First-principles data

## amorphous InGaZnO4 (a-InGaZnO4), O atom (bonded to 2 In, 1 Ga and 1 Zn; 3.54 Å from the defect) at an O vacancy (charge +2; the missing O was bonded to 2 In and 1 Ga; nearest metals Ga at 2.4 Å, In at 2.5 Å, In at 2.5 Å, Ga at 3.0 Å and Zn at 3.1 Å)
DFT (r2SCAN) results
remark: not checked against measurements; a learned potential made the glass; without the cell's charged background, about 0.2 eV higher per unit of positive charge; with the core hole its sign may differ
initial-state chemical shift of the O 1s binding energy from its mean in the defect-free film: -0.31 eV
initial-state O 1s core-level binding energy shift relative to the same atom in the defect-free structure: 0.05 eV